Simulation summary

* CaBeSbH [P3m1, #156]: GGA-PBEsol mean atomic volume 16.7 Å³ per atom